crystal & case & method & remark & log10(k$_{rev}$/s⁻¹) at 300 °C, per site at unit coverages \\
\hline
P-precovered Rh(111) (6.0 × 10¹⁴ P cm⁻²): O$_{2}$* → 2 O* & supercell area of 1.01 nm² & harmonic transition-state theory on r²SCAN+rVV10//rev-vdW-DF2 & the same calculation in rev-vdW-DF2 missed its lab check on clean surfaces' barriers; no saddle, as the path falls straight to the products; the slab's lower magnetic state isn't used; may be too fast, as any rise to the separated fragments isn't counted; a reactant or product has no intact minimum & -20.6 \\
CH$_{3}$CH$_{2}$I(ads) → CH$_{2}$CH$_{2}$I(ads) + H(ads) on Ru(0001) at a PF$_{3}$ precoverage of 2.9 nm⁻² & supercell area of 1.02 nm² & harmonic transition-state theory on RPBE//rev-vdW-DF2 & an adsorbed state may be short-lived & 6.7 \\